Computed values

formula	system	theory	remark	surface energy per unit area [J/m^2]
ferroelectric orthorhombic HfO$_{2}$	(100) face, 7.8 Å thin film	rSCAN	doubtful: it includes the strain energy of another functional's geometry	1.6